Calculated properties

When the recoil ejection of N from the surface of (101̄0) face of AlN with no adsorbed species (T = 0 K, cell area A = 0.93 nm², outward recoil ⊥ surface, N bound to 4 substrate Al atoms, height −0.84 Å relative to the topmost atom) is calculated with r2SCAN molecular dynamics (remark: not checked against measurements), the estimated asymptotic outward kinetic energy of N for an initial recoil energy of 12.51 eV is 0.23 eV and the estimated asymptotic outward kinetic energy of N for an initial recoil energy of 14.52 eV is 2.85 eV.